An In atom (bonded to 5 O; 2.60 Å from the defect) at interstitial H (charge +1; as a hydroxyl; nearest metals In at 2.6 Å, In at 2.6 Å, In at 2.7 Å, Ga at 2.8 Å and Ga at 2.8 Å) in amorphous InGaZnO4 of low density (5.53 g/cm³) was studied in DFT (r2SCAN) (remark: such values missed their lab check, which had only other elements; a learned potential made the glass; includes a lasting rearrangement of the glass), where its ¹¹⁵In quadrupolar coupling constant C_Q equals 251 MHz and its EFG asymmetry parameter η equals 0.71.